Calculated properties

According to HSE06 (VASP, free layers: 2, layers: 4), the O/Ir(111) system at an applied strain of +1.3% has an O chemisorption energy at 1/4 ML of -1.86 eV and a work function change at 1/4 ML of 0.25 eV.